Computed values

With transition-state theory on HSE06-D3(BJ)//r2SCAN+rVV10, we obtain for H2O adsorbed on a full inhibitor layer of CF3COOH (bound by CF3COOH + OH* → C2O2F3* + H2O; 3.4 per nm²) on amorphous SiO2 with 4.1 OH per nm² (1.45 nm² cell, gas at 10 Pa) (remark: r2SCAN+rVV10 missed its lab check on layers' densities and losses; one patch of a glass that a learned potential made; the slab has a lower form) a log10 of the equilibrium fractional coverage by the intact molecule, ignoring reactions (250 °C) of -7.2.

With transition-state theory on r2SCAN+rVV10, we obtain for H2 adsorbed on amorphous HfO2 with 6.7 OH·nm⁻² following the surface reaction O-H* + Ru(dmpd)2 → O-Ru(dmpd)* + Hdmpd (1.19 nm² supercell, gas pressure 10 Pa) (remark: not checked against measurements; one patch of a glass that a learned potential made; the precursor's own reaction is doubtful) a log10 of the equilibrium fractional coverage by the intact molecule, ignoring reactions (250 °C) of -7.4.

Calculations on Mo(CO)6 adsorbed on a full inhibitor layer of butylamine (bound by BuNH2 → C4H10N* + ½ H2; 5.6 per nm²) on TiN(100) (clean surface) (1.78 nm² supercell, gas pressure 10 Pa) with transition-state theory on r2SCAN+rVV10 (remark: not checked against measurements; its electronic state is in doubt; with estimated vibrations) yield a log10 of the equilibrium fractional coverage by the intact molecule, ignoring reactions (250 °C) of -10.3.